r2SCAN run on Al3Li in Pm-3m, Al-Li divacancy (remark: not checked against measurements; its lowest form is 2 × Li vacancy plus Li on Al's site) finished: binding energy Eb (2 × Li vacancy and Li on Al's site, energy cost of separating the pair) = -0.02 eV
rev-vdW-DF2 run on Hf_W+O_Se complex, two substituents on neighbouring sites, in isolated free-standing monolayer 2H-WSe2 (remark: not checked against measurements) finished: binding energy Eb (neutral pair from neutral constituents, energy cost of separating the pair) = 0.50 eV